DFT results

When Sc2GeTe4 (C2/m) is calculated with HSE06, the calculated band gap is 1.44 eV.